Simulation summary

[HSE06] wurtzite aluminium nitride [P6₃mc], biaxial ε∥ = -0.75%, (112̄0) plane: calculated band gap = 5.7 eV [observed: unstrained AlN (wurtzite, P63mc): band gap 6.28 eV (300 K)]